Computed values

| compound | case | theory | Hirshfeld charge on the Y atom [e] | least positive Hirshfeld charge on one Cl atom [e] | most positive Hirshfeld charge on one Cl atom [e] | Hirshfeld charge on the tetrahydrofuran ligand [e] | Hirshfeld spin population on the Y atom | lowest Hirshfeld spin population on one Cl atom |
|---|---|---|---|---|---|---|---|---|
| gaseous YCl3(thf)⁺ | doublet, cation of: trichloro(tetrahydrofuran)yttrium | ωB97X-D3(BJ) | 0.84 | -0.23 | -0.02 | 0.44 | 0.01 | 0.00 |